Computed values

At the r²SCAN level, an extra oxygen atom in an interstitial position near the SiO₂/SiC(11-20) boundary (4H polytype) (0.6 Å into the amorphous SiO2 from interface 1, bonded to 2 Si at charge +2, bonded to 2 Si at charge -2) (remark: one site in one model; a metastable level in HSE06; the defect moves or rebonds away from this site; the same calculation in HSE06 missed its lab check) shows an Et − Ev (+2/+1), 4H-SiC of 0.77 eV and an Et − Ev (+1/0), 4H-SiC of 0.45 eV.